First-principles data

hybrid DFT (HSE06) gives C_i point defect near the interface of a-HfO<sub>2</sub> on a-In<sub>3</sub>GaZn<sub>2</sub>O<sub>8</sub> (0.9 Å into the amorphous In3GaZn2O8 from interface 2, bonded to 3 O at charge +4, bonded to 1 In + 2 O at charge +2) (remark: one site in one model; one charge is only metastable; includes a wider rearrangement of the stack; not converged with the cell's size; its depth differs with its charge; this method missed its lab check; includes rebonding) an E − E<sub>V</sub> of amorphous In<sub>3</sub>GaZn<sub>2</sub>O<sub>8</sub> for the vertical +3 → +4 transition of 1.26 eV, an E<sub>rel</sub> (q: +3 → +4, after the vertical transition) of 3.14 eV and a ΔQ (+4/+3) of 16.2 amu^½ Å.